Simulation summary

| Crystal | Case | Theory | Remark | κ_L at 300 K with 1 × 10²¹ defects/cm³ [W m⁻¹ K⁻¹] |
|---|---|---|---|---|
| 4H-carborundum | C-site Sb (Sb_C), 4H, hexagonal carbon site, +1 charge state, electron-phonon scattering neglected, isotropic average | PBEsol (partly with r²SCAN force constants) + T-matrix and Boltzmann transport | the same calculation in r2SCAN missed its lab check on dopants that give free carriers; the defect's scattering is probably a little low; rough, as it's largely extrapolated to long waves; from a small supercell, whose images affect the defect strongly | 44.3 |